* isolated Ru_ad on Cu(100) with a 1/4 ML N adlayer: transition-state theory on PBEsol (remark: not checked against measurements; the added element's arrangement is assumed; the prefactor is assumed, and may be tenfold off) rate per path of hopping in the easiest direction (25 °C) 0.0026 s⁻¹, rate per path of hopping in the easiest direction (100 °C) 4.0 s⁻¹, rate per path of hopping in the easiest direction (250 °C) 19000 s⁻¹, rate per path of hopping in the easiest direction (400 °C) 2.2e+06 s⁻¹
* single Cu adatom on Mo(110) with 0.25 ML W substituted into the top layer: transition-state theory on RPBE with r2SCAN+rVV10's prefactor (remark: not checked against measurements; the added element's arrangement is assumed) rate per path of hopping in the easiest direction (25 °C) 2.9e+07 s⁻¹, rate per path of hopping in the easiest direction (100 °C) 2.5e+08 s⁻¹, rate per path of hopping in the easiest direction (250 °C) 2.8e+09 s⁻¹, rate per path of hopping in the easiest direction (400 °C) 1.1e+10 s⁻¹
* oxygen adatom on tantalum (110): transition-state theory on PBEsol with r2SCAN+rVV10's prefactor (remark: the same calculation in r2SCAN+rVV10 missed its lab check on barriers) rate per path of hopping in the easiest direction (25 °C) 3800 s⁻¹, rate per path of hopping in the easiest direction (100 °C) 280000 s⁻¹, rate per path of hopping in the easiest direction (250 °C) 3.7e+07 s⁻¹, rate per path of hopping in the easiest direction (400 °C) 5.6e+08 s⁻¹
* isolated Ru adatom on strained Co(0001) (in-plane εxx = εyy = −3%): transition-state theory on RPBE (remark: not checked against measurements; only a scale, as the barrier is under 3 kT) rate per path of hopping in the easiest direction (250 °C) 2.2e+11 s⁻¹, rate per path of hopping in the easiest direction (400 °C) 3.6e+11 s⁻¹
* adsorbed Mo monomer on a pseudomorphic Ir double layer on Ru(0001): transition-state theory on RPBE with r2SCAN+rVV10's prefactor (remark: not checked against measurements; the added element's arrangement is assumed) rate per path of hopping in the easiest direction (25 °C) 230 s⁻¹, rate per path of hopping in the easiest direction (100 °C) 26000 s⁻¹, rate per path of hopping in the easiest direction (250 °C) 5.7e+06 s⁻¹, rate per path of hopping in the easiest direction (400 °C) 1.1e+08 s⁻¹
* adsorbed Mo monomer on a pseudomorphic Pt double layer on Ir(111): transition-state theory on RPBE with r2SCAN+rVV10's prefactor (remark: not checked against measurements; functionals disagree on its spin; the added element's arrangement is assumed) rate per path of hopping in the easiest direction (25 °C) 6.8e+09 s⁻¹, rate per path of hopping in the easiest direction (100 °C) 2.3e+10 s⁻¹, rate per path of hopping in the easiest direction (250 °C) 8.8e+10 s⁻¹
* lone Rh adatom on W(110) with 0.5 ML of O preadsorbed at threefold hollows in a (2×1) pattern: transition-state theory on r2SCAN+rVV10 (remark: this method missed its lab check on barriers; the adatom is metastable, as it's lower once it enters or rearranges the surface) rate per path of hopping in the easiest direction (25 °C) 1.3e-05 s⁻¹, rate per path of hopping in the easiest direction (100 °C) 0.040 s⁻¹, rate per path of hopping in the easiest direction (250 °C) 370 s⁻¹, rate per path of hopping in the easiest direction (400 °C) 58000 s⁻¹
* single Ru adatom on monolayer MoS2 under 3% of biaxial tension: transition-state theory on rev-vdW-DF2 with r2SCAN+rVV10's prefactor (remark: the same calculation in r2SCAN+rVV10 missed its lab check on barriers) rate per path of hopping in the easiest direction (25 °C) 0.030 s⁻¹, rate per path of hopping in the easiest direction (100 °C) 21 s⁻¹, rate per path of hopping in the easiest direction (250 °C) 39000 s⁻¹, rate per path of hopping in the easiest direction (400 °C) 2.5e+06 s⁻¹